Compound  Symmetry  Case  Functional  Result
Ag2BaGa2Mg2  R-3m  -  r2SCAN+SOC  density of states N(E) averaged over approximately E_F ± 0.2 eV 0.527 states/eV per atom
N3Ti4Zn  P6_3/mmc  substitutional Al on the Zn site (Al(Zn)), 12.5% Al-doped  r2SCAN+D3(BJ)-ATM  density of states N(E) averaged over approximately E_F ± 0.4 eV 0.427 states/eV per atom
LaPt4Ni  P6/mmm  -  GGA-PBEsol  C33 339.9 GPa; C44 81.97 GPa; Poisson's ratio (Hill) 0.315; polycrystalline longitudinal sound velocity 4.455 km s⁻¹; isotropic aggregate V_S 2.314 km s⁻¹; Debye temperature from elastic constants 297.7 K
FeBiO4  I41md  -  SevenNet-0 (machine-learned potential)  mean atomic volume 12.7 Å³/atom